## Sn4Si3GeO16 (Imm2)
DFT (LDA) results
direction-averaged hole mass m_h (harmonic mean): 1.613 mₑ

## Mo2SeSTe2, two-dimensional crystal
LDA (VWN) results
direction-averaged hole mass m_h (harmonic mean): 2.360 mₑ

## Cd2GeSiO6 (R3, rhombohedral)
DFT (LDA) results
remark: doubtful
direction-averaged hole mass m_h (harmonic mean): 2.151 mₑ

## Pb4S2SeTe (C2/m, monoclinic)
DFT (r2SCAN) results
remark: doubtful
direction-averaged hole mass m_h (harmonic mean): 0.144 mₑ

## WSSe (Imm2, orthorhombic)
r2SCAN+rVV10 results
direction-averaged hole mass m_h (harmonic mean): 0.702 mₑ

## Ca2Ti2O5S (Amm2, orthorhombic)
DFT (PBE) results
remark: doubtful
direction-averaged hole mass m_h (harmonic mean): 0.968 mₑ

## GaAl3InSb5 (Cm, monoclinic)
DFT (PBEsol) results
direction-averaged hole mass m_h (harmonic mean): 0.114 mₑ
excess enthalpy over a mechanical mixture of Imm2 GaAl4Sb5 and Imm2 GaIn4Sb5: 2.692 meV/atom

## ordered BaTe0.5S0.5 (P4/mmm, tetragonal)
DFT (PBEsol) results
direction-averaged hole mass m_h (harmonic mean): 0.379 mₑ
Γ-point frequency of the computational cell's topmost phonon branch: 135.1 1/cm
excess enthalpy over a mechanical mixture of Fm-3m BaS and Fm-3m BaTe: 89.55 meV/atom

## CuAlI4 (C2/m)
optB86b-vdW results
direction-averaged hole mass m_h (harmonic mean): 0.925 mₑ

## ordered In0.5Ga0.5Se (P6_3mc, hexagonal), two-dimensional crystal, 4 layers
PBE+D3(BJ) results
direction-averaged hole mass m_h (harmonic mean): 1.456 mₑ

## Ba2YScSe5 (Cmc21)
DFT (PBEsol) results
direction-averaged hole mass m_h (harmonic mean): 0.457 mₑ

## InGaAl2O6 (R3, rhombohedral)
DFT (LDA) results
remark: doubtful
direction-averaged hole mass m_h (harmonic mean): 1.599 mₑ

## BiSbSe2Te (C2/m)
PBE+D3(BJ) results
remark: doubtful: the gap is so narrow that the bands may be inverted
direction-averaged hole mass m_h (harmonic mean): 0.111 mₑ

## Sc6InGaN8 (Immm, orthorhombic)
DFT (LDA) results
direction-averaged hole mass m_h (harmonic mean): 0.344 mₑ
G_H: 144.2 GPa
VRH Young's modulus: 355.6 GPa
Γ-point frequency of the computational cell's topmost phonon branch: 670.0 1/cm
excess enthalpy over a mechanical mixture of Cmmm Sc3InN4 and Cmmm Sc3GaN4: 7.589 meV/atom

## SnGeSi2O8 (Pm, monoclinic)
DFT (PBE) results
direction-averaged hole mass m_h (harmonic mean): 1.394 mₑ

## BN (P-6m2), sheet, 3 layers
rev-vdW-DF2 results
direction-averaged hole mass m_h (harmonic mean): 1.270 mₑ